formula	case	theory	remark	result
aqueous-phase conversion of [Fe(CH2N5)(H2O)5]⁺ to [Fe(CH2N5)(OH)(H2O)4] with release of H⁺	ligand, in any protonation state: 5-aminotetrazolate	r²SCAN-D4/SMD//B3LYP-D4 with 12 explicit outer waters	the same calculation in ωB97M-V/SMD missed its lab check; the method's mean absolute error on like measurements is 2.6 log units	pKa (25 °C) 6.3
conversion of [Sn(C6H6O7)(OH)2(H2O)2] to [Sn(C6H5O7)(OH)2(H2O)]⁻ in water by H⁺ dissociation coupled with H2O elimination	ligand, in any protonation state: citrate	r²SCAN-D4/SMD//B3LYP-D4 with no outer waters and a literature proton hydration energy	the same calculation in ωB97M-V/SMD missed its lab check; the method's mean absolute error on like measurements is 4.0 log units	pKa (25 °C) -3.0
aqueous-phase conversion of [Mn(C4H5O6)(H2O)4]⁺ to [Mn(C4H4O6)(H2O)3] with release of H2O and H⁺	ligand, in any protonation state: L-tartrate	LC-ωPBE-D3(BJ)/SMD//B3LYP-D4 with no outer waters and a literature proton hydration energy	the same calculation in ωB97M-V/SMD missed its lab check; the method's mean absolute error on like measurements is 4.1 log units	pKa (25 °C) 1.1
reaction [Ca(C6H5O7)(H2O)5]⁻(aq) ⇌ [Ca(C6H5O7)(OH)(H2O)3]²⁻(aq) + H2O + H⁺(aq)	ligand, in any protonation state: citrate	LC-ωPBE-D3(BJ)/SMD//B3LYP-D4 with no outer waters and a literature proton hydration energy	the same calculation in ωB97M-V/SMD missed its lab check; the method's mean absolute error on like measurements is 4.1 log units	pKa (25 °C) 17.1
the aqueous equilibrium [Ag(C2O4)(H2O)2]⁻ ⇌ [Ag(C2O4)(OH)]²⁻ + H2O + H⁺	ligand, in any protonation state: oxalate	r²SCAN-D4/SMD//B3LYP-D4 with no outer waters and a literature proton hydration energy	the same calculation in ωB97M-V/SMD missed its lab check; the method's mean absolute error on like measurements is 4.0 log units	pKa (25 °C) 10.5
aqueous equilibrium [Mn(C2H3O2)(H2O)4]⁺ + H2O ⇌ [Mn(C2H3O2)(OH)(H2O)4] + H⁺	ligand, in any protonation state: acetate	r²SCAN-D4/SMD//B3LYP-D4 with 12 explicit outer waters	the same calculation in ωB97M-V/SMD missed its lab check; the method's mean absolute error on like measurements is 2.6 log units; a structure keeps a stray imaginary mode	pKa (25 °C) 5.8
reaction [Ca(C2H5O7P2)(H2O)6]⁻(aq) ⇌ [Ca(C2H4O7P2)(H2O)5]²⁻(aq) + H2O + H⁺(aq)	ligand, in any protonation state: 1-hydroxyethane-1,1-diphosphonate	PBE0-D3(BJ)/SMD//B3LYP-D4 with 12 explicit outer waters	the same calculation in ωB97M-V/SMD missed its lab check; the method's mean absolute error on like measurements is 2.2 log units	pKa (25 °C) 8.2
aqueous-phase conversion of [Fe(C4H5O6)(H2O)4]⁺ to [Fe(C4H4O6)(H2O)3] with release of H2O and H⁺	ligand, in any protonation state: L-tartrate	LC-ωPBE-D3(BJ)/SMD//B3LYP-D4 with no outer waters and a literature proton hydration energy	the same calculation in ωB97M-V/SMD missed its lab check; the method's mean absolute error on like measurements is 4.1 log units	pKa (25 °C) 1.2
conversion of [Sn(C2H6O7P2)(H2O)3] to [Sn(C2H6O7P2)(OH)(H2O)]⁻ in water by H⁺ dissociation coupled with H2O elimination	ligand, in any protonation state: 1-hydroxyethane-1,1-diphosphonate	LC-ωPBE-D3(BJ)/SMD//B3LYP-D4 with no outer waters and a literature proton hydration energy	the same calculation in ωB97M-V/SMD missed its lab check; the method's mean absolute error on like measurements is 4.1 log units	pKa (25 °C) 1.2
aqueous-phase conversion of [Cd(C4H5O6)(H2O)6]⁺ to [Cd(C4H4O6)(H2O)5] with release of H2O and H⁺	ligand, in any protonation state: L-tartrate	LC-ωPBE-D3(BJ)/SMD//B3LYP-D4 with no outer waters and a literature proton hydration energy	the same calculation in ωB97M-V/SMD missed its lab check; the method's mean absolute error on like measurements is 4.1 log units	pKa (25 °C) 0.4
aqueous equilibrium [Bi(C2H8NO)(OH)(H2O)5]³⁺ ⇌ [Bi(C2H7NO)(OH)(H2O)3]²⁺ + 2 H2O + H⁺	ligand, in any protonation state: ethanolamine	ωB97M-V/SMD//B3LYP-D4 with no outer waters and a literature proton hydration energy	this method missed its lab check; the method's mean absolute error on like measurements is 4.1 log units	pKa (25 °C) -5.2; ΔG° of reaction at 25 °C -29.5 kJ mol⁻¹
[Pb(C5H7O2)(H2O)3]⁺(aq) ⇌ [Pb(C5H7O2)(OH)](aq) + 2 H2O + H⁺(aq)	ligand, in any protonation state: acetylacetonate	DLPNO-CCSD(T)/CBS//B3LYP-D4 plus ωB97M-V/SMD solvation with no outer waters and a literature proton hydration energy	the same calculation in ωB97M-V/SMD missed its lab check; the method's mean absolute error on like measurements is 4.4 log units	pKa (25 °C) 6.5
aqueous-phase conversion of [Mg(C2HO4)(H2O)4]⁺ to [Mg(C2O4)(H2O)4] with release of H⁺	ligand, in any protonation state: oxalate	r²SCAN-D4/SMD//B3LYP-D4 with no outer waters and a literature proton hydration energy	the same calculation in ωB97M-V/SMD missed its lab check; the method's mean absolute error on like measurements is 4.0 log units	pKa (25 °C) 0.6
the aqueous equilibrium [Zr(C2H3O2)(OH)(H2O)5]²⁺ + H2O ⇌ [Zr(C2H3O2)(OH)2(H2O)5]⁺ + H⁺	ligand, in any protonation state: acetate	r²SCAN-D4/SMD//B3LYP-D4 with 12 explicit outer waters	the same calculation in ωB97M-V/SMD missed its lab check; the method's mean absolute error on like measurements is 2.6 log units	pKa (25 °C) 1.9
the aqueous equilibrium [Ba(C2H7O7P2)(H2O)6]⁺ + H2O ⇌ [Ba(C2H6O7P2)(H2O)7] + H⁺	ligand, in any protonation state: 1-hydroxyethane-1,1-diphosphonate	ωB97M-V/C-PCM//B3LYP-D4 with no outer waters and a literature proton hydration energy	the same calculation in ωB97M-V/SMD missed its lab check	pKa (25 °C) 2.3
the aqueous equilibrium [Au(C5H7O2)(H2O)3]²⁺ ⇌ [Au(C5H7O2)(OH)(H2O)2]⁺ + H⁺	ligand, in any protonation state: acetylacetonate	ωB97M-V/C-PCM//B3LYP-D4 with no outer waters and a literature proton hydration energy	the same calculation in ωB97M-V/SMD missed its lab check; a structure keeps a stray imaginary mode	pKa (25 °C) -16.5
[Cr(C2H4NO2)(H2O)4]²⁺(aq) ⇌ [Cr(C2H4NO2)(OH)(H2O)3]⁺(aq) + H⁺(aq)	ligand, in any protonation state: glycinate	LC-ωPBE-D3(BJ)/SMD//B3LYP-D4 with no outer waters and a literature proton hydration energy	the same calculation in ωB97M-V/SMD missed its lab check; the method's mean absolute error on like measurements is 4.1 log units	pKa (25 °C) 2.3
aqueous equilibrium [Sr(C2H5O7P2)(H2O)7]⁻ ⇌ [Sr(C2H4O7P2)(H2O)5]²⁻ + 2 H2O + H⁺	ligand, in any protonation state: 1-hydroxyethane-1,1-diphosphonate	PBE0-D3(BJ)/SMD//B3LYP-D4 with no outer waters and a literature proton hydration energy	the same calculation in ωB97M-V/SMD missed its lab check; the method's mean absolute error on like measurements is 4.1 log units	pKa (25 °C) 14.2
the aqueous equilibrium [Pt(CH3N5)(OH)(H2O)2]⁺ ⇌ [Pt(CH2N5)(OH)(H2O)2] + H⁺	ligand, in any protonation state: 5-aminotetrazolate	PBE0-D3(BJ)/SMD//B3LYP-D4 with no outer waters and a literature proton hydration energy	the same calculation in ωB97M-V/SMD missed its lab check; the method's mean absolute error on like measurements is 4.1 log units	pKa (25 °C) 4.7
aqueous-phase conversion of [Ba(C3H3O4)(H2O)8]⁺ to [Ba(C3H2O4)(H2O)8] with release of H⁺	ligand, in any protonation state: malonate	PBE0-D3(BJ)/SMD//B3LYP-D4 with no outer waters and a literature proton hydration energy	the same calculation in ωB97M-V/SMD missed its lab check; the method's mean absolute error on like measurements is 4.1 log units	pKa (25 °C) 9.3
conversion of [Mg(C6H4O2)(H2O)4] to [Mg(C6H4O2)(OH)(H2O)2]⁻ in water by H⁺ dissociation coupled with H2O elimination	ligand, in any protonation state: catecholate	ωB97M-V/C-PCM//B3LYP-D4 with no outer waters and a literature proton hydration energy	the same calculation in ωB97M-V/SMD missed its lab check	pKa (25 °C) 14.5
the aqueous equilibrium [Zr(C3H3O4)(OH)(H2O)4]²⁺ ⇌ [Zr(C3H2O4)(OH)(H2O)4]⁺ + H⁺	ligand, in any protonation state: malonate	ωB97M-V/SMD//B3LYP-D4 with no outer waters and a literature proton hydration energy	this method missed its lab check; the method's mean absolute error on like measurements is 4.1 log units	pKa (25 °C) -6.0; ΔG° of reaction at 25 °C -34.0 kJ mol⁻¹
aqueous equilibrium [GeCl(H2O)2]⁺ + H2O ⇌ [GeCl(OH)(H2O)2] + H⁺	-	r²SCAN-D4/SMD//B3LYP-D4 with no outer waters and a literature proton hydration energy	the same calculation in ωB97M-V/SMD missed its lab check; the method's mean absolute error on like measurements is 4.0 log units	pKa (25 °C) -3.5
acid dissociation [Hf(HPO4)(H2O)6]²⁺ ⇌ [Hf(HPO4)(OH)(H2O)4]⁺ + H2O + H⁺ in water	ligand, in any protonation state: phosphate	PBE0-D3(BJ)/SMD//B3LYP-D4 with no outer waters and a literature proton hydration energy	the same calculation in ωB97M-V/SMD missed its lab check; the method's mean absolute error on like measurements is 4.1 log units	pKa (25 °C) -3.7